Computed values

Calculations on a Ga atom (neighbours O at 1.90, 1.91, 1.97 and 2.08 Å; H at 1.59 Å; nearest metal Ga at 2.90 Å; 1.59 Å from the defect) at an O vacancy holding two H (charge +2; as one H on metal and a hydroxyl; the missing O was bonded to 2 Ga and 1 Zn; nearest metals Ga at 1.9 Å, Ga at 1.9 Å, Ga at 2.9 Å, Zn at 3.0 Å and Zn at 3.3 Å) in amorphous Ga-Zn-O with Ga:Zn = 1:2 with DFT-r2SCAN (remark: such values missed their lab check; a learned potential made the glass) yield a quadrupole interaction constant C_Q of the ⁷¹Ga nucleus of 16.7 MHz and a η (EFG) of 0.86.
With DD-PBE0 on HSE06 geometries, we obtain for Hf on Al's site next to a vacancy of Al in wurtzite AlN [P63mc] (charge +1, spin 3/2, about Cs symmetry, nucleus: Al with 4 N at 1.85 to 1.89 Å, 3.82 Å from the atom with the most spin, mean of 2 alike) (remark: the ground state is unsure; the isotropic part lacks core polarization) an isotropic ²⁷Al HFCC of -8.61 MHz and an axial part b of the aluminum-27 hyperfine interaction (A∥ = A_iso + 2b) of 0.49 MHz.
Calculations on the reaction Al-O-H* + ZrCl4 → Al-O-ZrCl3* + HCl (next cycle's ligand exchange; following O-H* + AlMe3 → O-AlMe2* + CH4 and then O-AlMe2* + H2O → O-AlMe(OH)* + CH4 and then O-AlMe(OH)* + H2O → O-Al(OH)2* + CH4; the grafted Al is bonded to one O and one OH of the surface) on OH-terminated α-cristobalite SiO2(101) with 4.9 OH nm⁻² as single silanols (calculated in a cell of 1.63 square nanometers) with r2SCAN+rVV10 (remark: the starting surface has a lower form) yield a saddle-point distance R(H···Cl) of the bond formed in the reaction of 1.36 Å, a saddle-point distance R(Zr···O) of the bond formed in the reaction of 1.96 Å, a TS bond length of the scissile O-H bond of 1.61 Å and a TS bond length of the scissile Zr-Cl bond of 2.75 Å.
With r2SCAN-D4/SMD//B3LYP-D4, we obtain for the Ge-Ge bond-breaking attack of NH2O⁻(aq) on the GeH2(OH)-GeH3 cluster model of germanium (3 additional explicit H₂O, etchant at 1 mol L⁻¹, associative reaction path) (remark: this method missed its lab check; no saddle was found, so a constrained structure stands in for it) a first transition-state free energy referenced to the reactants at infinite separation (germanium–oxygen bond formation, 25 °C) of 27.3 kJ/mol.
With DFT-PBEsol, we obtain for Al diffusion along the Σ9 (221)[1-10] symmetric tilt grain boundary in fcc Ir (remark: the same calculation in r2SCAN missed its lab check) a [1-10] diffusion activation energy, migration plus any defect formation of 2.29 eV, a [11-4] diffusion activation energy, migration plus any defect formation of 3.13 eV, an activation energy difference relative to bulk diffusion, along the easiest direction of -2.16 eV and a ΔQ + E_seg for the direction of lowest activation energy, with ΔQ = Qgb − Q_bulk of -2.29 eV.
With DFT-HSE06, we obtain for a complex of Si at the As position and a vacancy on the As sublattice in ZB gallium arsenide (total magnetic moment 1 μB for q = +1 and 0 μB for q = 0) (remark: one charge is never the lowest (negative U); one vibration describes it poorly; such values missed their lab check) an effective harmonic phonon energy of the q = +1 potential energy curve in the +1/0 configuration coordinate diagram of 10 meV, a Huang–Rhys factor in charge state 0, starting from the geometry of charge state +1 of 55, an effective harmonic phonon energy of the q = 0 potential energy curve in the +1/0 configuration coordinate diagram of 12 meV and an emission FWHM at 0 K for electron capture in charge state +1 of 0.13 eV.
Calculations on gaseous TiCl(NH2)2 (name: diamidochlorotitanium) with binary-encounter-Bethe (BEB) theory on G0W0 levels//ωB97X-D3(BJ) (remark: not checked against measurements) yield a Maxwellian EII rate coefficient at kT_e = 2 eV of 4.7e-16 m³/s, a Maxwellian EII rate coefficient at kT_e = 3 eV of 3.4e-15 m³/s, a Maxwellian EII rate coefficient at kT_e = 5 eV of 2.1e-14 m³/s and a Maxwellian EII rate coefficient at kT_e = 10 eV of 9.9e-14 m³/s.
Calculations on the reaction CHCCHCHC* → CCHCHCC* + H* on Al/Cu-terminated η2-CuAl(001) (axes b < c < a) with optB88-vdW//rev-vdW-DF2 (remark: the same calculation in rev-vdW-DF2 missed its lab check) yield a forward activation barrier from the adsorbed reactant of 1.23 eV.